| compound | symmetry | case | method | remark | formation energy [eV] |
|---|---|---|---|---|---|
| MnSn4Te5 | I4 | neutral Cu interstitial, 30-atom cell, from the pure elements | PET-OMat-S (machine-learned potential) | not the ground state | 0.84 |
| SrNi<sub>2</sub>TeO<sub>6</sub> | R3 | Cu<sub>i</sub><sup>0</sup> defect, 40-atom cell, μ<sub>i</sub> = μ<sub>i</sub>(pure element) | r2SCAN+rVV10 | - | 2.30 |
| ScAu2Al | Fm-3m | neutral Au vacancy, 32-atom cell, from the pure elements | PET-MAD-S 1.6 (machine-learned potential) | - | 1.05 |
| Co<sub>4</sub>SnSb<sub>12</sub> | Im-3 | Sb<sub>Co</sub><sup>0</sup> defect, 34-atom cell, μ<sub>i</sub> = μ<sub>i</sub>(pure element) | r2SCAN+rVV10 | doubtful | 3.07 |
| Ba4Cu3O6Se | Im-3m | neutral O vacancy, 28-atom cell, from the pure elements | DFT (LDA) | - | 3.03 |
| GaNbO<sub>4</sub> (gallium orthoniobate) | I4<sub>1</sub>md | v<sub>Ga</sub><sup>0</sup> defect, 36-atom cell, μ<sub>i</sub> = μ<sub>i</sub>(pure element) | SevenNet-0 (machine-learned potential) | doubtful | 8.27 |
| Cd<sub>3</sub>AsI<sub>3</sub> | Pm | He<sub>i</sub><sup>0</sup> defect, 28-atom cell, μ<sub>i</sub> = μ<sub>i</sub>(pure element) | MACE-MPA-0 (machine-learned potential) | - | 0.05 |
| GaAlSSe<sub>2</sub> | Cc | v<sub>Se</sub><sup>0</sup> defect (next to 2 Al and 1 Ga), 30-atom cell, μ<sub>i</sub> = μ<sub>i</sub>(pure element) | DFT-PBEsol | - | 3.06 |
| CoAl3 | P42/mnm | neutral Co vacancy, 32-atom cell, Al-rich | SevenNet-0 (machine-learned potential) | - | -0.13 |
| ordered Hg<sub>0.6</sub>Zn<sub>0.4</sub>Se<sub>0.2</sub>Te<sub>0.8</sub> | Imm2 | v<sub>Hg</sub><sup>0</sup> defect (site 3 of 3), 30-atom cell, μ<sub>i</sub> = μ<sub>i</sub>(pure element) | DFT-HSE06 | doubtful: it includes the strain energy of another functional's geometry | 2.30 |
| CdZn<sub>3</sub>SnO<sub>6</sub> | R3m | Cd<sub>Zn</sub><sup>0</sup> defect (site 3 of 3), 33-atom cell, μ<sub>i</sub> = μ<sub>i</sub>(pure element) | DFT (LDA) | doubtful: it includes the strain energy of another functional's geometry | 0.33 |
| TaIr<sub>7</sub> | Fm-3m | Ta<sub>Ir</sub><sup>0</sup> defect (next to 12 Ir), 32-site supercell, μ_Ta at the Ta-rich limit | DFT-PBEsol | doubtful | -2.77 |
| Sc<sub>3</sub>ZrPd<sub>12</sub> | P4/mmm | v<sub>Sc</sub><sup>0</sup> defect (site 2 of 2), 32-atom cell, μ<sub>i</sub> = μ<sub>i</sub>(pure element) | DFT-PBEsol | - | 5.27 |
| ordered Cd<sub>0.8</sub>Zn<sub>0.2</sub>S<sub>0.2</sub>Se<sub>0.8</sub> | R3m | S<sub>i</sub><sup>0</sup> defect, 30-atom cell, μ<sub>i</sub> = μ<sub>i</sub>(pure element) | DFT-PBEsol | - | 1.37 |
| BaPtAl<sub>6</sub> | P4/mmm | Pt<sub>i</sub><sup>0</sup> defect, 32-atom cell, μ<sub>i</sub> = μ<sub>i</sub>(pure element) | DFT-r2SCAN | - | -0.84 |
| ordered Sn<sub>0.2</sub>Si<sub>0.8</sub> | Cm | Si<sub>Sn</sub><sup>0</sup> defect, 30-site supercell, μ_Sn at the Sn-rich limit | vdW-DF3-opt1 | doubtful: it includes the strain energy of another functional's geometry | -0.44 |